First-principles data

Within RPBE ΔSCF on r²SCAN+rVV10 geometries, a surface Cu atom (bonded to 9 Cu, and to Cl and W of the adsorbate; 0.1 Å above the adsorbate-free surface's top heavy atom; one of 3 alike) beside the adsorbed product of the step WCl5 → WCl4* + Cl* on clean (111) surface of copper (adsorbed at a surface density of 1.14 × 10¹⁴ per cm²) (remark: its lab check passed, but had no case like this; may be in another magnetic state; the product may have lower forms) is found to have a core-level Cu 2p3/2 binding energy (from the Fermi level, calibrated to one measured line) of 932.44 eV and a core-level Cu 2p3/2 binding-energy shift (relative to the substrate's own line) of -0.37 eV.